Si₄O₅N₂ film on the Si(001) substrate, Si atom (bonded to 2 O at 1.63 to 1.64 Å, 1 N at 1.72 Å and 1 Si at 2.52 Å; 1.4 Å from the defect's centre; 3.7 Å into the amorphous Si4O5N2 from the interface) at an O vacancy (charge 0; 4.8 Å into the amorphous Si4O5N2 from the interface) in a stack / r2SCAN ΔSCF on HSE06 geometries (remark: atoms' shifts narrowly missed their lab check; one small model of the interface; the frozen core made Si's shifts 12% too large in test molecules) / Si 2p chemical shift relative to the same atom in the absence of the defect: -0.66 eV